Calculations on W at the Σ5 (210)[001] symmetric tilt grain boundary in fcc Ir (1.21 solute atoms per nm²) with PBEsol (remark: the same calculation in r2SCAN missed its lab check) yield a segregation energy from its most stable site in bulk Ir (negative if bound) (most stable site) of -0.11 eV.